Computed values

At the hybrid DFT (HSE06) level, a W_Ga center in GaP (in the q = -1 charge state) (remark: from a small supercell, whose images affect the defect strongly) shows a d(W–P) for the 4 closest P atoms of 2.33 angstrom and a spring constant along the W–P axis for each of the 4 nearest P atoms of 12.0 eV/Å².